DFT results

Q: What does r²SCAN+rVV10 give for an unsupported puckered SnSe monolayer with two adjacent Se atoms removed from the same plane (remark: not checked against measurements)?
A: The formation energy in the neutral charge state (μ_Se from bulk Se) is 4.05 eV, the neutral-state formation energy at the Sn-rich chemical potential limit is 2.74 eV and the neutral-state formation energy at the Se-rich chemical potential limit is 4.05 eV.

Task: estimate the r²SCAN+rVV10 result for free-standing Janus MoSSe ML (2H) containing Cl at one Se site (remark: not checked against measurements).
Answer: zero-charge defect formation energy, reservoirs Cl₂ gas and elemental solid Se 0.66 eV

Task: estimate the HSE06 result for substitutional Os on the Mo site in freestanding 2H-MoS₂ monolayer (remark: a hybrid suits the metal reservoir poorly; not checked against measurements).
Answer: E_form (neutral, hcp Os and bcc Mo references) 3.30 eV

Task: estimate the r²SCAN+rVV10 result for free-standing 2H-WSe₂ monolayer with an adsorbed Pd atom (remark: not checked against measurements).
Answer: E_f(q = 0), μ_Pd = μ(fcc Pd) 2.17 eV